Simulation summary

Task: estimate the B2GP-PLYP-D3(BJ)//ωB97X-D3(BJ) result for gaseous MoCl4(thf)2 (name: tetrachlorobis(tetrahydrofuran)molybdenum) (remark: not checked against measurements).
Answer: ionization energy without geometry relaxation 7.25 eV, IP_ad 7.15 eV, EA (vertical) 2.26 eV, AEA 2.69 eV and anion vertical electron detachment energy (VEDE) 2.97 eV

Task: estimate the r²SCAN ΔSCF on HSE06 geometries result for an Al atom (bonded to 3 O at 1.86 to 1.90 Å and 1 Zr at 3.03 Å; 1.7 Å from the defect's centre; 1.7 Å into the amorphous Al2O3 from the interface) at an O vacancy (charge -1; spin moment 1 μB; 0.1 Å into the amorphous Al2O3 from the interface) in a stack of bilayer of a-ZrO2 on top of a-Al2O3 (remark: atoms' shifts narrowly missed their lab check; one small model of the interface; the mean of any spin-split line; the frozen core made Al's shifts 12% off in test molecules).
Answer: Al 2p binding energy shift with respect to the same atom without the defect -1.60 eV

Q: What does DFT-LDA give for vacancy-compensated Ba-doped Pca2₁ Hf0.5Zr0.5O2, Ba on 6.25% of cation sites and vacancies on 3.12% of O sites (clamped to the polar phase's (111) plane at 0% biaxial strain, in its own lowest orientation, one quasi-random Hf15Zr15Ba2O62 cell) (remark: not checked against measurements)?
A: The shortest cell edge in the pseudocubic setting is 4.991 angstrom, the bpc (apc ≤ bpc ≤ cpc) is 5.066 angstrom and the length of the longest pseudocubic cell edge is 5.240 angstrom.

Q: What does r2SCAN meta-GGA give for a pair of substitutional In and Mn atoms on the Ag sublattice of Ag (Fm-3m) (108-site supercell, 4.11 Å apart, on lattice sites 4.11 Å apart, sharing 4 host neighbours)?
A: The relaxation volume difference ΔΩ_rel (pair minus sum of isolated defects) is 0.4 Å^3, the maximum displacement d_max of the host atoms is 0.03 angstrom, the Bader charge on In is 0.47 e, the shortest In-Ag interatomic distance is 2.93 angstrom, the off-center displacement of In is 0.00 angstrom and the Bader charge on Mn is 0.82 e.

Task: estimate the r²SCAN with a full core hole result for an O atom (neighbours In at 2.05 Å (which has 6 O), In at 2.08 Å (6 O), In at 2.15 Å (6 O), Zn at 2.49 Å (5 O)) in amorphous In-Ga-Zn-O (In:Ga:Zn = 1:1:2) (defect-free, quenched sample 5, 1 eV broadening, energy scale calibrated to ZnO's measured peak) (remark: not checked against measurements; a learned potential made the glass).
Answer: peak absorption cross section at the oxygen K edge (1st peak out of 2) 0.96 Mb and σ_abs at O K-edge peak 2 of 2 0.98 Mb

Q: What does r²SCAN+rVV10//rev-vdW-DF2 give for WF6(ads) → WF5(ads) + F(ads) on WSi2(112) (tetragonal, Si termination, W precoverage 18.5 nm⁻²) (1.24 nm² cell) (remark: the same calculation in rev-vdW-DF2 missed its lab check on clean surfaces' barriers; the layer is metastable; only an estimate, as no saddle converged)?
A: The ETS relative to the gas-phase reactant is -5.61 eV.

Q: What does optB86b-vdW on r²SCAN geometries give for Nb_Ru in RuAl (Pm-3m) (remark: not checked against measurements)?
A: The solution energy of Nb relative to bulk Nb and bulk Ru is 0.67 eV.

Task: estimate the r2SCAN meta-GGA result for V_O–V_Zr in HfZrO4 (Pc) (on the O site with 1 Hf + 2 Zr neighbours at a mean 2.11 Å, net spin 0 μB at charge -2 and 1 μB at charge -3) (remark: from an extrapolated curve; such values missed their lab check).
Answer: reorganization energy in charge state -3, from the optimized geometry of charge state -2 0.97 eV and Huang–Rhys factor S for relaxation in charge state -3 from the geometry of charge state -2 28

Task: estimate the B3LYP-D4/C-PCM result for the first transition state in the aqueous cleavage of the Sn-O bond of Sn(OH)3-OGa(OH)2(H2O) (a cluster model of an oxide of In, Ga, Zn or Sn, such as IGZO or ITO) by HCl (3 further explicit waters, etchant at 1 mol/L, its parts already together, a path on which the metal first binds the new group; at this point: Sn-Cl forms).
Answer: imaginary frequency magnitude 72 cm⁻¹ and angle θ between the incipient bond and the bond to the leaving group (LG) 69 deg

Q: What does G0W0@ωB97X-D3(BJ)//ωB97X-D3(BJ) give for gaseous SeH(NMe2) (name: (dimethylamido)hydridoselenium)?
A: The EB of occupied level 1 (numbered from the HOMO, degenerate levels grouped) is 9.0 eV, the EB of occupied level 2 (numbered from the HOMO, degenerate levels grouped) is 9.3 eV, the EB of occupied level 3 (numbered from the HOMO, degenerate levels grouped) is 11.8 eV, the EB of occupied level 4 (numbered from the HOMO, degenerate levels grouped) is 13.4 eV, the EB of occupied level 5 (numbered from the HOMO, degenerate levels grouped) is 13.7 eV and the EB of occupied level 6 (numbered from the HOMO, degenerate levels grouped) is 14.2 eV.

Q: What does GGA-PBEsol give for atomic site-swapping disorder in LaSi2 (I41/amd) (long-range order parameter 0.74, where 1 is ordered and 0 random) (remark: from only two cells; the lattice partly rebuilt itself on relaxing; a cell changed shape, which a film might not allow; not fully relaxed)?
A: The theoretical density is 5.00 g/cc and the volumetric strain with respect to the ideal crystal with an equal number of sites (error bar of at least 0.5 percentage points) is 2.7 %.

Task: estimate the r²SCAN-D4//ωB97X-D3(BJ) result for the gas-phase ligand exchange CrO2Cl2 + Al(N(CH3)2)3 → CrO2(N(CH3)2)Cl + Al(N(CH3)2)2Cl (remark: not checked against measurements).
Answer: heat of reaction ΔH at 298 K -109.5 kJ/mol

Q: What does rev-vdW-DF2 give for CH3 adsorbed on Mo(321) already carrying 6.3 Br adatoms per square nanometre (1.11 nm² cell)?
A: The sum of net atomic Bader charges over the adsorbate is -0.41 e, the adsorption-induced work function change is -0.05 eV and the highest harmonic vibrational frequency of the adsorbate is 3004 cm⁻¹.

Q: What does RPBE//r²SCAN+rVV10 give for the reaction Mn* + Cl* + C2H6(g) → Mn(C2H5)* + HCl(g) at a top Mn atom (originally bonded to 5 Cl) on MnCl2 (10-14) (1.58 nm² cell) (remark: not checked against measurements)?
A: The reaction energy of ligand uptake is 2.72 eV.

Task: estimate the RPBE//rev-vdW-DF2 result for the reaction IrCl3* → IrCl2* + Cl* on Si-terminated IrSi(011) (axes b < a < c) precovered with 8.3 I per nm² (1.57 nm² cell) (remark: the layer rearranges into a higher form than its reference, and a lower one may exist; it may split as it lands; only an estimate, as no saddle converged).
Answer: ETS − EIS, with the adsorbed reactant as initial state 0.31 eV

Task: estimate the r²SCAN ΔSCF on HSE06 geometries result for a Si atom (bonded to 4 N at 1.70 to 1.84 Å; 1.9 Å from the defect's centre; 3.6 Å into the amorphous Si2N2O from the other interface) at an N vacancy (charge +1; 4.6 Å into the amorphous Si2N2O from the interface) in a stack of Si2N2O on Si(001) (remark: atoms' shifts narrowly missed their lab check; one small model of the interface; the frozen core made Si's shifts 12% too large in test molecules; includes this model's interface dipole).
Answer: Si 2p binding energy minus its mean over interior atoms of the silicon without the defect 3.40 eV

Q: What does RPBE on rescaled r²SCAN geometries give for a free-standing [001] NW (diameter 0.82 nm) of HfSi2 (Cmcm) (12 atoms per repeat, as Hf4Si8) (remark: functionals differ widely on its moments; another spin state competes)?
A: The g(EF), electronic density of states per atom at the Fermi level is 0.732 states/(eV atom).

Task: estimate the r²SCAN-D4/SMD//B3LYP-D4 result for the aqueous cleavage of the Si-Si bond of Si(OH)3-Si(SiH3)2GeH3 (a cluster model of SiGe) by water (3 further explicit waters, in pure water, associative path) (remark: this method missed its lab check; the change with temperature is unreliable).
Answer: log10 of the pseudo-first-order Eyring rate constant per bond in s⁻¹ at 80 °C in pure water 1.7 and log10 of the pseudo-first-order Eyring rate constant per bond in s⁻¹ at 160 °C in pure water 2.4

Q: What does r²SCAN+rVV10//rev-vdW-DF2 give for the reaction Sc(acac)3(g) + SiH3N(CH3)2(g) → ScSi(s) + 9/4 CH3C(O)CHCCH2(g) + CH3NCH2(g) + 15/4 CO(g) + 23/4 H2(g) (acac: acetylacetonate) (remark: this method missed its lab check, putting depositions too far uphill)?
A: The electronic reaction energy ΔEr is 17.58 eV, the reaction free energy ΔG(T = 200 °C, pi = 1 bar for each gas) is 8.52 eV, the reaction free energy ΔG(T = 300 °C, pi = 1 bar for each gas) is 6.94 eV and the reaction free energy ΔG(T = 400 °C, pi = 1 bar for each gas) is 5.36 eV.

Task: estimate the r²SCAN ΔSCF on r²SCAN+rVV10 geometries result for a surface Ga atom (bonded to 3 O, and to F of the adsorbate; 0.1 Å above the adsorbate-free surface's top heavy atom) beside reacted WF6 (split into F5W (on Ga and O) and F (on Ga)) on bare (010)-oriented β-Ga2O3 surface (coverage 0.73 per nm²) (remark: its lab check passed, but had no case like this; the surface is metastable, as it has a lower form; other products may be lower).
Answer: Ga 2p3/2 chemical shift referenced to the substrate's own Ga 2p3/2 line -0.62 eV, initial-state contribution to the substrate-referenced gallium 2p3/2 binding-energy shift -0.94 eV and final-state component of the Ga 2p3/2 CLS (referenced to the substrate line) 0.32 eV

Q: What does PBEsol on HSE06 geometries give for P on Si's site next to vanadium (V, which isn't a vacancy) on Si's site in 4H-SiC (P63mc) (4H polytype, charge 0, spin 1, on the quasi-cubic site of Si and the quasi-cubic site of Si, about C1 symmetry, nucleus: Si with 4 C at 1.83 to 1.93 Å, 3.08 Å from the atom with the most spin)?
A: The atomic spin population (Voronoi partitioning) is 0.014 electrons.

Task: estimate the TASK result for interstitial H near the interface of Al2O3 on Al0.25Ga0.75N(0001) (5.1 Å into the amorphous Al2O3 from interface 1, the Ga face, (0001), of Al0.25Ga0.75N against Al2O3, bonded to 1 O at charge +1, bonded to 2 Al at charge -1) (remark: one site in one model; one charge is only metastable; the H stays a proton, with its electrons on the stack's own atoms; the same calculation in HSE06 missed its lab check).
Answer: +1/0 trap level above the Al0.25Ga0.75N valence band edge 4.63 eV

Q: What does r²SCAN+rVV10 give for the etch step Cl2(g) → Cl (on 1 Ga) + Cl (on 1 Sb) (Cl2 breaking its Cl-Cl bond) on unpassivated GaSb(110) surface (1.58 nm² cell) (remark: charges from the smooth valence density)?
A: The overall Bader (AIM) charge on the atoms of gas-phase origin with the products adsorbed on the surface is -1.15 e.

Q: What does HSE06 hybrid DFT give for Os_Hf in monoclinic HfO2 (P21/c) (charge 0, spin 1, about C1 symmetry, nucleus: Hf with 7 O at 2.04 to 2.29 Å, 3.35 Å from the atom with the most spin, mean of 2 alike)?
A: The atomic spin population (Voronoi partitioning) is 0.002 electrons and the Nd↑ − Nd↓ in the atom's PAW sphere is 0.001 electrons.